Computed values

Task: estimate the MACE-MPA-0 (machine-learned potential) result for ZrSc₃Au₄ [I4mm, No. 107].
Answer: B0 93 GPa